Simulation summary

Pb2Rh2O7 pyrochlore by r2SCAN → energy of formation -1.11 eV per atom
K2WMo2ReO12 (R-3m) by r2SCAN → energy of formation -2.16 eV per atom
rhombohedral Ti3Ta3N7 (No. 146) by r2SCAN → energy of formation -1.57 eV per atom
orthorhombic PbThTe3 (No. 70) by r2SCAN → energy of formation -1.05 eV per atom
orthorhombic Bi2Th2O6Se (No. 58) by HSE06 → energy of formation -2.59 eV per atom
orthorhombic ZrNb2Be2Ge2 (No. 71) by PBEsol → energy of formation -0.57 eV per atom
rhombohedral LaYSbS (No. 160) by r2SCAN → energy of formation -1.86 eV per atom
monoclinic Mg2CrNb2O8 (No. 14) by r2SCAN+U → energy of formation -2.84 eV per atom
cubic GeO2 (No. 217) by HSE06 → energy of formation -1.67 eV per atom [experiment: GeO2 (amorphous): formation enthalpy = -128.3 kcal/mol (298 K, glass)]
AlMoReO6 (P42nm) by r2SCAN → energy of formation -2.27 eV per atom
tetragonal Cd2TeSe (No. 122) by r2SCAN+rVV10 → energy of formation -0.62 eV per atom
NbW3 (Pm-3n) by r2SCAN → energy of formation 0.19 eV per atom
AcTaO4 (Pnma) by r2SCAN → energy of formation -3.52 eV per atom
Zr6Ti2Re (R-3) by r2SCAN → energy of formation -0.03 eV per atom
hexagonal NaBaP (No. 189) by r2SCAN+rVV10 → energy of formation -0.99 eV per atom
trigonal Ag6SF2 (No. 163), no spin by r2SCAN → energy of formation -0.57 eV per atom
orthorhombic La2CuO4 (No. 64) by r2SCAN+U → energy of formation -2.92 eV per atom
orthorhombic Bi6Ti3O14Te (No. 30) by r2SCAN → energy of formation -2.00 eV per atom
Li2SiO3 (Cmc21) by r2SCAN → energy of formation -2.73 eV per atom [experiment: formation enthalpy = -1648.1 kJ/mol (298 K)]
tetragonal Ga2Se5 (No. 87) by vdW-DF-cx → energy of formation -0.38 eV per atom
tetragonal La3CuN3 (No. 123) by r2SCAN → energy of formation -1.25 eV per atom
orthorhombic HfTaSi (No. 69) by r2SCAN → energy of formation -0.70 eV per atom
TiNbO4 (Pc) by r2SCAN+U → energy of formation -3.11 eV per atom
rhombohedral TlIn3Te5 (No. 155) by r2SCAN+rVV10 → energy of formation -0.44 eV per atom
cubic TiPt6Sn (No. 225) by r2SCAN → energy of formation -0.62 eV per atom
tetragonal HfTa4As5 (No. 80) by r2SCAN+rVV10 → energy of formation -0.73 eV per atom
cubic MnFe2Rh (No. 216) by r2SCAN → energy of formation -0.07 eV per atom
monoclinic MnTiSiO5 (No. 15) by r2SCAN+U → energy of formation -2.91 eV per atom
hexagonal ZrN (No. 194) by r2SCAN+rVV10 → energy of formation -2.01 eV per atom [experiment: ZrN (Fm-3m): formation enthalpy = -87 kcal/mol (298 K)]
rhombohedral In3Se4 (No. 166) by optB86b-vdW → energy of formation -0.51 eV per atom
monoclinic ScSbTe2I2 (No. 12) by r2SCAN+D4 → energy of formation -0.86 eV per atom
rhombohedral CdZnSn2GeTe5 (No. 160) by r2SCANh → energy of formation -0.32 eV per atom